First-principles data

r2SCAN+rVV10 predicts that the reaction HfCl4 → HfCl3* + Cl* at a full inhibitor layer of 3-hexyne (bound by hexyne → C6H9* + ½ H2; 3.2 per nm²) on bare cubic TaN(100), distorted (1.54 nm² cell) (remark: not checked against measurements; the ideal slab's distortion is peculiar to this cell; the inhibitors move aside, over an unknown barrier) has a reaction energy from the separated reactants to the adsorbed products of 0.29 eV.